{"formula": "AlB2P2As", "sg": "Imm2", "xc": "GGA-PBEsol", "a-axis lattice constant [angstrom]": 3.413, "lattice constant b [angstrom]": 3.436, "cell parameter along the c axis [angstrom]": 15.25, "calculated density [g/cm³]": 3.445, "⟨dNN⟩ [angstrom]": 2.079, "shortest P–neighbor distance in the first coordination shell [angstrom]": 2.019}
{"formula": "TaNbW2S8", "sg": "P1", "case": "-3% biaxial strain in the (100) plane", "xc": "r²SCAN+D3(BJ)", "a-axis lattice constant [angstrom]": 3.153, "lattice constant b [angstrom]": 5.476, "cell parameter along the c axis [angstrom]": 12.70, "calculated density [g/cm³]": 7.016, "⟨dNN⟩ [angstrom]": 2.401, "shortest Ta–neighbor distance in the first coordination shell [angstrom]": 2.419}
{"formula": "TaNbV2N4", "sg": "Pm", "case": "-0.75% uniaxial strain along [100]", "xc": "GGA-PBE", "a-axis lattice constant [angstrom]": 7.382, "lattice constant b [angstrom]": 2.877, "cell parameter along the c axis [angstrom]": 7.451, "calculated density [g/cm³]": 9.119, "⟨dNN⟩ [angstrom]": 2.107, "shortest V–neighbor distance in the first coordination shell [angstrom]": 2.061}
{"formula": "Ge5SiN8", "sg": "R-3m", "case": "+2% biaxial strain in the (0001) plane", "xc": "GGA-PBEsol", "a-axis lattice constant [angstrom]": 5.880, "cell parameter along the c axis [angstrom]": 14.02, "calculated density [g/cm³]": 5.974, "⟨dNN⟩ [angstrom]": 1.929, "shortest Ge–neighbor distance in the first coordination shell [angstrom]": 1.872, "maximum first-shell bond length around germanium [angstrom]": 2.007}
{"formula": "Ge5Si3", "sg": "Cm", "xc": "GGA-PBE", "a-axis lattice constant [angstrom]": 14.83, "lattice constant b [angstrom]": 3.980, "cell parameter along the c axis [angstrom]": 6.884, "calculated density [g/cm³]": 4.128, "⟨dNN⟩ [angstrom]": 2.419, "conventional unit-cell parameter β [degrees]": 117.6}
{"formula": "Mn2Sb2Te5", "sg": "P-3m1", "case": "+0.75% uniaxial strain along [11-20]", "xc": "PBE+D3(BJ)", "a-axis lattice constant [angstrom]": 4.143, "cell parameter along the c axis [angstrom]": 16.64, "calculated density [g/cm³]": 6.624, "⟨dNN⟩ [angstrom]": 2.900, "shortest Te–neighbor distance in the first coordination shell [angstrom]": 2.841, "maximum first-shell bond length around tellurium [angstrom]": 3.169}
{"formula": "LaPbAlTiO6", "sg": "P42/mmc", "case": "-2% biaxial strain in the (001) plane", "xc": "r²SCAN", "a-axis lattice constant [angstrom]": 5.336, "cell parameter along the c axis [angstrom]": 7.925, "calculated density [g/cm³]": 7.609, "⟨dNN⟩ [angstrom]": 2.052, "shortest Ti–neighbor distance in the first coordination shell [angstrom]": 1.912, "maximum first-shell bond length around titanium [angstrom]": 1.981}
{"formula": "FeCoP", "sg": "Amm2", "xc": "GGA-PBE", "a-axis lattice constant [angstrom]": 3.449, "lattice constant b [angstrom]": 9.891, "cell parameter along the c axis [angstrom]": 5.754, "calculated density [g/cm³]": 7.397, "⟨dNN⟩ [angstrom]": 2.211}